| Formula | Space group | Method | Result |
|---|---|---|---|
| CaY2Sb2 | P4/mbm | r²SCAN+rVV10 | intraband plasma frequency 1.52 eV; r.m.s. Fermi speed 3.21 ×10⁵ m/s; ρλ 72.2 ×10⁻¹⁶ Ω m²; minimum plasma frequency 1.27 eV; maximum plasma frequency 1.63 eV; ρ_0λ along the best axis 64.8 ×10⁻¹⁶ Ω m² |
| Hf8In | I4/mmm | r2SCAN | intraband plasma frequency 2.76 eV; r.m.s. Fermi speed 2.73 ×10⁵ m/s; ρλ 19.0 ×10⁻¹⁶ Ω m²; minimum plasma frequency 2.74 eV; maximum plasma frequency 2.80 eV; ρ_0λ along the best axis 18.6 ×10⁻¹⁶ Ω m² |
| Pt4NiBa2Ge3 | #115 | r2SCAN | intraband plasma frequency 3.31 eV; r.m.s. Fermi speed 4.09 ×10⁵ m/s; ρλ 19.6 ×10⁻¹⁶ Ω m²; minimum plasma frequency 1.55 eV; maximum plasma frequency 3.91 eV; ρ_0λ along the best axis 14.4 ×10⁻¹⁶ Ω m² |
| Mn17Si2C4 | #11 | r2SCAN | intraband plasma frequency 0.80 eV; r.m.s. Fermi speed 0.73 ×10⁵ m/s; ρλ 63.7 ×10⁻¹⁶ Ω m²; minimum plasma frequency 0.66 eV; maximum plasma frequency 0.95 eV; ρ_0λ along the best axis 50.1 ×10⁻¹⁶ Ω m² |
| Fe3CrW2 | #166 | r2SCAN | intraband plasma frequency 2.39 eV; r.m.s. Fermi speed 1.41 ×10⁵ m/s; ρλ 13.3 ×10⁻¹⁶ Ω m²; minimum plasma frequency 2.23 eV; maximum plasma frequency 2.46 eV; ρ_0λ along the best axis 12.7 ×10⁻¹⁶ Ω m² |
| AlPt2La | #194 | r2SCAN | intraband plasma frequency 4.64 eV; r.m.s. Fermi speed 6.04 ×10⁵ m/s; ρλ 14.8 ×10⁻¹⁶ Ω m²; minimum plasma frequency 4.08 eV; maximum plasma frequency 4.90 eV; ρ_0λ along the best axis 13.6 ×10⁻¹⁶ Ω m² |
| Ba2Pd2Au | Immm | r2SCAN | intraband plasma frequency 3.20 eV; r.m.s. Fermi speed 4.88 ×10⁵ m/s; ρλ 26.0 ×10⁻¹⁶ Ω m²; minimum plasma frequency 2.20 eV; maximum plasma frequency 3.63 eV; ρ_0λ along the best axis 19.9 ×10⁻¹⁶ Ω m² |
| Ir4RhLa2Ge3 | #115 | r2SCAN | intraband plasma frequency 2.43 eV; r.m.s. Fermi speed 3.01 ×10⁵ m/s; ρλ 29.3 ×10⁻¹⁶ Ω m²; minimum plasma frequency 1.67 eV; maximum plasma frequency 2.73 eV; ρ_0λ along the best axis 24.4 ×10⁻¹⁶ Ω m² |
| Y6ZnS5 | C2/m | r2SCAN | intraband plasma frequency 3.30 eV; r.m.s. Fermi speed 5.40 ×10⁵ m/s; ρλ 25.1 ×10⁻¹⁶ Ω m²; minimum plasma frequency 3.22 eV; maximum plasma frequency 3.39 eV; ρ_0λ along the best axis 23.9 ×10⁻¹⁶ Ω m² |
| BiIn2La5 | #140 | r2SCAN | intraband plasma frequency 1.68 eV; r.m.s. Fermi speed 2.07 ×10⁵ m/s; ρλ 39.6 ×10⁻¹⁶ Ω m²; minimum plasma frequency 1.47 eV; maximum plasma frequency 2.05 eV; ρ_0λ along the best axis 29.3 ×10⁻¹⁶ Ω m² |
| PtNi3 | #62 | r2SCAN | intraband plasma frequency 5.06 eV; r.m.s. Fermi speed 3.97 ×10⁵ m/s; ρλ 9.74 ×10⁻¹⁶ Ω m²; minimum plasma frequency 4.49 eV; maximum plasma frequency 5.44 eV; ρ_0λ along the best axis 8.42 ×10⁻¹⁶ Ω m² |
| Sr4CaSi3 | I4/mcm | r2SCAN | intraband plasma frequency 0.48 eV; r.m.s. Fermi speed 1.82 ×10⁵ m/s; ρλ 532 ×10⁻¹⁶ Ω m²; minimum plasma frequency 0.43 eV; maximum plasma frequency 0.50 eV; ρ_0λ along the best axis 475 ×10⁻¹⁶ Ω m² |
| V4Mn3Ir | Pmmm | r2SCAN | intraband plasma frequency 4.30 eV; r.m.s. Fermi speed 3.85 ×10⁵ m/s; ρλ 12.0 ×10⁻¹⁶ Ω m²; minimum plasma frequency 3.87 eV; maximum plasma frequency 4.58 eV; ρ_0λ along the best axis 9.40 ×10⁻¹⁶ Ω m² |
| RuLa3Ge2 | #62 | r2SCAN | intraband plasma frequency 1.71 eV; r.m.s. Fermi speed 2.30 ×10⁵ m/s; ρλ 40.4 ×10⁻¹⁶ Ω m²; minimum plasma frequency 0.85 eV; maximum plasma frequency 2.55 eV; ρ_0λ along the best axis 18.6 ×10⁻¹⁶ Ω m² |
| AgPtMgY | #216 | r2SCAN | intraband plasma frequency 6.16 eV; r.m.s. Fermi speed 6.89 ×10⁵ m/s; ρλ 9.50 ×10⁻¹⁶ Ω m² |
| IrInGa | Pnma | r2SCAN | intraband plasma frequency 4.90 eV; r.m.s. Fermi speed 7.30 ×10⁵ m/s; ρλ 15.6 ×10⁻¹⁶ Ω m²; minimum plasma frequency 4.17 eV; maximum plasma frequency 6.08 eV; ρ_0λ along the best axis 10.8 ×10⁻¹⁶ Ω m² |
| La5PdAg2 | Pbam | r2SCAN | intraband plasma frequency 2.15 eV; r.m.s. Fermi speed 2.17 ×10⁵ m/s; ρλ 24.8 ×10⁻¹⁶ Ω m²; minimum plasma frequency 1.79 eV; maximum plasma frequency 2.49 eV; ρ_0λ along the best axis 19.9 ×10⁻¹⁶ Ω m² |
| Au2PtPd2Mn2 | #12 | r2SCAN | intraband plasma frequency 3.74 eV; r.m.s. Fermi speed 4.82 ×10⁵ m/s; ρλ 19.4 ×10⁻¹⁶ Ω m²; minimum plasma frequency 3.15 eV; maximum plasma frequency 4.03 eV; ρ_0λ along the best axis 14.7 ×10⁻¹⁶ Ω m² |
| Sr3Pd8Ag | R3m | r2SCAN | intraband plasma frequency 3.06 eV; r.m.s. Fermi speed 3.56 ×10⁵ m/s; ρλ 19.8 ×10⁻¹⁶ Ω m²; minimum plasma frequency 2.71 eV; maximum plasma frequency 3.22 eV; ρ_0λ along the best axis 18.5 ×10⁻¹⁶ Ω m² |
| PtTi6Se2 | #189 | r2SCAN | intraband plasma frequency 2.74 eV; r.m.s. Fermi speed 3.16 ×10⁵ m/s; ρλ 21.3 ×10⁻¹⁶ Ω m²; minimum plasma frequency 1.62 eV; maximum plasma frequency 4.16 eV; ρ_0λ along the best axis 9.60 ×10⁻¹⁶ Ω m² |
| Y2Ca3Sb3O14 | #12 | r2SCAN | intraband plasma frequency 0.50 eV; r.m.s. Fermi speed 0.91 ×10⁵ m/s; ρλ 193 ×10⁻¹⁶ Ω m²; minimum plasma frequency 0.29 eV; maximum plasma frequency 0.68 eV; ρ_0λ along the best axis 112 ×10⁻¹⁶ Ω m² |
| YZrRu2 | P4/mmm | r2SCAN | intraband plasma frequency 5.73 eV; r.m.s. Fermi speed 7.75 ×10⁵ m/s; ρλ 12.0 ×10⁻¹⁶ Ω m²; minimum plasma frequency 5.47 eV; maximum plasma frequency 5.85 eV; ρ_0λ along the best axis 11.5 ×10⁻¹⁶ Ω m² |
| Al5AuNiLa | #44 | r2SCAN | intraband plasma frequency 4.61 eV; r.m.s. Fermi speed 7.22 ×10⁵ m/s; ρλ 17.3 ×10⁻¹⁶ Ω m²; minimum plasma frequency 4.28 eV; maximum plasma frequency 4.94 eV; ρ_0λ along the best axis 15.5 ×10⁻¹⁶ Ω m² |
| Hg6NaF12 | #148 | r2SCAN | intraband plasma frequency 2.33 eV; r.m.s. Fermi speed 6.37 ×10⁵ m/s; ρλ 59.3 ×10⁻¹⁶ Ω m²; minimum plasma frequency 2.29 eV; maximum plasma frequency 2.35 eV; ρ_0λ along the best axis 58.9 ×10⁻¹⁶ Ω m² |
| Zn3AuMn | #63 | r2SCAN | intraband plasma frequency 4.07 eV; r.m.s. Fermi speed 5.26 ×10⁵ m/s; ρλ 16.9 ×10⁻¹⁶ Ω m²; minimum plasma frequency 3.33 eV; maximum plasma frequency 4.99 eV; ρ_0λ along the best axis 12.0 ×10⁻¹⁶ Ω m² |
| Mg4NiBi | C2/c | r2SCAN | intraband plasma frequency 3.15 eV; r.m.s. Fermi speed 4.85 ×10⁵ m/s; ρλ 26.2 ×10⁻¹⁶ Ω m²; minimum plasma frequency 2.38 eV; maximum plasma frequency 4.02 eV; ρ_0λ along the best axis 18.0 ×10⁻¹⁶ Ω m² |
| CdPtCe | #189 | r2SCAN | intraband plasma frequency 3.04 eV; r.m.s. Fermi speed 2.77 ×10⁵ m/s; ρλ 17.1 ×10⁻¹⁶ Ω m²; minimum plasma frequency 2.83 eV; maximum plasma frequency 3.42 eV; ρ_0λ along the best axis 12.9 ×10⁻¹⁶ Ω m² |
| Al2Zn3Ca3 | #62 | r2SCAN | intraband plasma frequency 2.40 eV; r.m.s. Fermi speed 2.95 ×10⁵ m/s; ρλ 27.4 ×10⁻¹⁶ Ω m²; minimum plasma frequency 2.40 eV; maximum plasma frequency 2.41 eV; ρ_0λ along the best axis 26.4 ×10⁻¹⁶ Ω m² |
| Ba3Pt2Ga4 | C2/m | r2SCAN | intraband plasma frequency 2.93 eV; r.m.s. Fermi speed 3.95 ×10⁵ m/s; ρλ 25.5 ×10⁻¹⁶ Ω m²; minimum plasma frequency 1.80 eV; maximum plasma frequency 3.65 eV; ρ_0λ along the best axis 17.2 ×10⁻¹⁶ Ω m² |
| RuIrZn | I4mm | r2SCAN | intraband plasma frequency 4.97 eV; r.m.s. Fermi speed 4.32 ×10⁵ m/s; ρλ 9.86 ×10⁻¹⁶ Ω m²; minimum plasma frequency 4.10 eV; maximum plasma frequency 5.36 eV; ρ_0λ along the best axis 8.45 ×10⁻¹⁶ Ω m² |
| Al3PdNb12 | #47 | r2SCAN | intraband plasma frequency 2.83 eV; r.m.s. Fermi speed 2.08 ×10⁵ m/s; ρλ 14.0 ×10⁻¹⁶ Ω m²; minimum plasma frequency 2.41 eV; maximum plasma frequency 3.05 eV; ρ_0λ along the best axis 12.4 ×10⁻¹⁶ Ω m² |
| AuNb2Hf | #99 | r2SCAN | intraband plasma frequency 4.59 eV; r.m.s. Fermi speed 4.30 ×10⁵ m/s; ρλ 10.6 ×10⁻¹⁶ Ω m²; minimum plasma frequency 4.29 eV; maximum plasma frequency 4.73 eV; ρ_0λ along the best axis 10.0 ×10⁻¹⁶ Ω m² |